Computed values

crystal; symmetry; method; result
Sr-Sn compound SrSn3; P4mm; r²SCAN; "wavelength (dip in reflectance) 600 nm; reflectance (dip in reflectance) 61 %"
magnesium cadmium palladium oxide MgCdPdO4; Imma; HSE; "calculated least direct gap 2.39 eV; calculated band gap with spin-orbit coupling 2.27 eV"